Computed values

* MgO, substitutional Li impurity at the Mg site paired with a substitutional Na impurity at the Mg site, charge 0, spin 1, about C2v symmetry, nucleus: O with 5 Mg at 2.07 to 2.13 Å and 1 Li at 2.11 Å, 3.02 Å from the atom with the most spin, mean of 2 alike: hybrid DFT (HSE06) (remark: HSE06, which gave the structure, may spread the hole too far) ¹⁷O A-tensor eigenvalue of smallest magnitude -0.43 MHz, oxygen-17 hyperfine interaction tensor eigenvalue with the middle absolute value 2.23 MHz, ¹⁷O HFC principal value Aii (greatest in magnitude) -16.5 MHz, core spin-polarisation contribution to A_iso(¹⁷O) 5.88 MHz
* α-Al2O3, substitutional Mo impurity at the Al site, charge +1, spin 1, about C1 symmetry, nucleus: O with 3 Al at 1.85 to 2.01 Å and 1 Mo at 1.99 Å, 1.99 Å from the atom with the most spin: hybrid DFT (HSE06) ¹⁷O A-tensor eigenvalue of smallest magnitude -3.39 MHz, oxygen-17 hyperfine interaction tensor eigenvalue with the middle absolute value -4.11 MHz, ¹⁷O HFC principal value Aii (greatest in magnitude) 6.08 MHz, core spin-polarisation contribution to A_iso(¹⁷O) 3.79 MHz
* ordered Hf0.5Zr0.5O2 [Pc], substitutional Sc impurity at the Hf site paired with an O vacancy, polar orthorhombic phase, Hf and Zr in alternate (001) planes, charge +2, spin 1/2, on the O site with 2 Hf and 1 Zr at a mean 2.11 Å, about C1 symmetry, nucleus: O with 2 Zr at 2.17 to 2.27 Å and 1 Sc at 2.24 Å, with the most spin: hybrid DFT (HSE06) ¹⁷O A-tensor eigenvalue of smallest magnitude 73.1 MHz, oxygen-17 hyperfine interaction tensor eigenvalue with the middle absolute value 74.2 MHz, ¹⁷O HFC principal value Aii (greatest in magnitude) -291 MHz, core spin-polarisation contribution to A_iso(¹⁷O) 104 MHz
* HfO2 [Pca21], F on O's site next to La on Hf's site, charge +1, spin 1/2, on the O site with 3 Hf at a mean 2.10 Å, about C1 symmetry, nucleus: O with 3 Hf at 2.03 to 2.14 Å, 4.54 Å from the atom with the most spin: hybrid DFT (HSE06) (remark: a lower, rearranged state exists; the electron may be partly the host's own) ¹⁷O A-tensor eigenvalue of smallest magnitude 0.54 MHz, oxygen-17 hyperfine interaction tensor eigenvalue with the middle absolute value 0.62 MHz, ¹⁷O HFC principal value Aii (greatest in magnitude) -9.59 MHz, core spin-polarisation contribution to A_iso(¹⁷O) 2.76 MHz
* monoclinic ZrO2 [P2_1/c], substitutional Si impurity at the Zr site paired with a substitutional Sr impurity at the Zr site, charge -1, spin 1/2, about C1 symmetry, nucleus: O with 3 Zr at 2.03 to 2.14 Å, 2.68 Å from the atom with the most spin: hybrid DFT (HSE06) (remark: this charge is never the stable one) ¹⁷O A-tensor eigenvalue of smallest magnitude -1.74 MHz, oxygen-17 hyperfine interaction tensor eigenvalue with the middle absolute value -1.82 MHz, ¹⁷O HFC principal value Aii (greatest in magnitude) -17.5 MHz, core spin-polarisation contribution to A_iso(¹⁷O) 4.22 MHz